Calculated properties

With r2SCAN meta-GGA, we obtain for CaRh₃SiGe [No. 187] an enthalpy of formation of -0.85 eV/atom. Calculations on LiMgAuSe₂ [No. 49] with DD-RSH-CAM yield a calculated E_g (direct) of 3.979 eV. Calculations on Heusler MnCo₂Si [No. 225] (+0.5% (001) biaxial strain) with LAK yield a calculated bandgap of 0.00 eV. Measurements on unstrained MnCo2Si (full-Heusler, Fm-3m) find a band gap of 0 eV (metallic, no gap). Calculations on ZnInGaHfN₄ [No. 6] with r2SCAN meta-GGA (remark: without LO-TO splitting) yield a top zone-centre optical mode of 724 cm⁻¹. With DFT (PBEsol), we obtain for In₅P₃As₂ [No. 119] a lowest q = 0 optical phonon frequency ν_opt (minus sign if imaginary) of 44.00 cm⁻¹, an average κ_L at 300 K of 29.41 W m-1 K-1, a lattice thermal conductivity perpendicular to the c axis at 300 K of 32.81 W m-1 K-1 and a directionally averaged lattice thermal conductivity at 300 K without isotope scattering of 29.49 W m-1 K-1. Calculations on BaSn2O3 [Imma] with HLE16 yield a calculated bandgap of 1.61 eV. With r2SCAN+D4, we obtain for Cd₃Mg₃S₅Te [No. 156] (remark: doubtful: it includes the strain energy of another functional's geometry) an enthalpy of formation of -1.18 eV/atom. Calculations on MgHf₂B₆ [No. 191] with DFT (PBEsol) yield a volume per atom of 9.6 Å^3/atom. With r2SCAN meta-GGA, we obtain for Ca₂La₄Sn₂AsN [No. 139] a volume per atom of 30.0 Å^3/atom. Calculations on PbSnSeTe [Amm2] (-1% biaxial strain in the (010) plane) with rev-vdW-DF2 yield an elastic strain energy of 1.194 meV/atom and an average in-plane stress (tensile positive) of -0.569 GPa. With HSE06 hybrid DFT, we obtain for zinc-blende ZnS [F-43m] (+1.5% shear strain between [110] and [001]) a calculated E_g (direct) of 3.345 eV. Measurements on unstrained ZnS (cubic, F-43m) find a band gap of 3.68 eV (298 K). Calculations on Li4OI2 [I4/mmm] with DFT-LDA yield an elastic constant C13 of 18.17 GPa, an elastic constant C33 of 27.48 GPa, an elastic constant C44 of 19.45 GPa, a Poisson's ratio (Hill) of 0.217, a longitudinal sound speed in the polycrystalline material of 3.635 km s⁻¹ and a shear sound speed (polycrystalline) of 2.185 km s⁻¹. Calculations on Si₃GeO₈ [No. 148] with MS2 yield a calculated E_g (direct) of 3.194 eV. With DFT (PBEsol), we obtain for SrCa₃Au₄As₄ [No. 12] a K_0 of 67 GPa. With r2SCAN meta-GGA, we obtain for Ta₇Pt [No. 139] (-1.5% [100] uniaxial strain, lateral dimensions fixed) a calculated bandgap of 0.00 eV. Calculations on Mg₂GaSbN₄ [No. 31] with DFT (PBEsol) yield a static relative permittivity of 9.9. With HSE06 hybrid DFT, we obtain for Tl₃TeBr [No. 12] (with the lattice vectors of Tl₃TeCl) a calculated bandgap of 0.85 eV. Calculations on BAl₄As₅ [No. 82] with DFT (PBEsol) yield an enthalpy of formation of -0.29 eV/atom. Calculations on Sc3IrGa5 [P-62m] with r2SCAN meta-GGA yield an electronic density of states near the Fermi level (within about 0.2 eV) of 0.316 states/eV per atom. With r2SCAN meta-GGA, we obtain for Na₂Bi₂O₂SSe [No. 99] (+1.5% [001] uniaxial strain, lateral dimensions fixed) a mean NN distance of 2.545 Å, a smallest first-neighbour distance of sodium of 2.709 Å and a longest center-to-vertex distance in the Na coordination polyhedron of 2.856 Å. Calculations on AlInGa₂P₃As [No. 8] with DFT (PBEsol) yield a volume per atom of 22.0 Å^3/atom. With PET-MAD-S 1.6 (machine-learned potential), we obtain for TiMo₂AlC₂ [No. 194] a G_Hill of 106.9 GPa, a Hill-averaged Young's modulus of 268.9 GPa, an elastic constant C11 of 309.4 GPa, an elastic constant C12 of 95.03 GPa, an elastic constant C13 of 139.4 GPa and an elastic constant C33 of 297.5 GPa. With HSE06 hybrid DFT, we obtain for L12 MnNi3 [Pm-3m] (-1.6% biaxial strain in the (001) plane) a calculated bandgap of 0.00 eV. Experiment gives unstrained MnNi3 (ordered fcc, Pm-3m) a band gap of 0 eV (metallic, no gap). Calculations on MgZnHg4Se4Te2 [Cm] (at 8 GPa) with r2SCAN+D3(BJ)-ATM+SOC yield a calculated E_g (direct) of 0.959 eV.